formula & symmetry & case & theory & remark & result \\
\hline
davemaoite (CaO$_{3}$Si) & #221 & Ta$_\text{Ca}$, 1-in-8 replacement & N12 & doubtful: the moment doesn't fit the electron count, so bands are partly filled on this k-mesh & total spin magnetic moment of the cell 1.741 μB; largest atomic spin magnetic moment 1.244 μB \\
rhombohedral Na$_2$CaGeBr$_6$ & R3, #146 & Se$_{\mathrm{Br}}$ center (site 1 of 2), 1 in 18 & r²SCAN & - & total spin magnetic moment of the cell 1 μB; largest atomic spin magnetic moment 0.232 μB \\
pyrite N$_{2}$Pt & - & Mn$_\text{Pt}$, 6.25% Mn doping & MGGAC & - & total spin magnetic moment of the cell 3.002 μB; largest atomic spin magnetic moment 3.237 μB \\
CaMnSe$_{3}$Sr & #63 & neutral V$_\text{Mn}$, periodic cell with 36 atoms & PBEsol & not the ground state & total spin magnetic moment of the cell 23 μB; largest atomic spin magnetic moment 3.965 μB \\
ζ-Nb$_{2}$O$_{5}$ & - & Ga$_\text{Nb}$, 1-in-8 replacement & PBEsol & - & total spin magnetic moment of the cell 2 μB; largest atomic spin magnetic moment 0.678 μB \\
CrLa$_{2}$O$_{6}$Zn & #148 & Sb$_\text{Zn}$, 1-in-4 replacement & PBEsol+SOC & - & total spin magnetic moment of the cell 10.99 μB; largest atomic spin magnetic moment 2.491 μB; highest atom-resolved orbital moment m$_{L}$ in absolute value 0.044 μB \\
Li6UO6 & R-3m & N substituting for O, 1 in 24 & PBEsol & - & total spin magnetic moment of the cell 1 μB; largest atomic spin magnetic moment 0.360 μB \\
MgO$_{3}$V & #63 & Sb$_\text{Mg}$, 1-in-6 replacement & PBEsol & - & total spin magnetic moment of the cell 7 μB; largest atomic spin magnetic moment 0.980 μB \\
K5PdO2Br & P4/mmm & Sr substituting for K (10-fold site), 1 in 20 & PBEsol & doubtful: the moment doesn't fit the electron count, so bands are partly filled on this k-mesh & total spin magnetic moment of the cell 0.774 μB; largest atomic spin magnetic moment 0.011 μB \\
alpha-AgAlO$_{2}$ & - & Cr$_\text{Ag}$, 14.3% Cr doping & PBEsol & - & total spin magnetic moment of the cell 5 μB; largest atomic spin magnetic moment 3.323 μB \\
AlClS & #11 & Hg$_\text{Al}$, 1-in-8 replacement & r²SCAN+D3(BJ) & - & total spin magnetic moment of the cell 1 μB; largest atomic spin magnetic moment 0.499 μB \\
TaMoS2Te2 & P3m1 & Se substituting for S (site 2 of 4), 1 in 12 & HSE06 & - & total spin magnetic moment of the cell 4.824 μB; largest atomic spin magnetic moment 0.462 μB \\
O$_{3}$SnSr & #74 & W$_\text{Sn}$, 1-in-6 replacement & r²SCAN+D3(BJ)-ATM & - & total spin magnetic moment of the cell 1.969 μB \\
I$_{3}$Ru & #193 & Co$_\text{Ru}$, 1-in-6 replacement & HSE06 & - & total spin magnetic moment of the cell 0.997 μB; largest atomic spin magnetic moment 0.836 μB \\
Br$_{2}$Sr$_{2}$Te & #166 & neutral Te$_\text{Br}$, periodic cell with 35 atoms & r²SCAN+D4 & - & total spin magnetic moment of the cell 1 μB; largest atomic spin magnetic moment 0.628 μB \\
K2Ag2ZrS4 & C2 & neutral Zr-on-Ag antisite (site 1 of 2), 36-atom cell & TM & - & total spin magnetic moment of the cell 1 μB; largest atomic spin magnetic moment 0.232 μB \\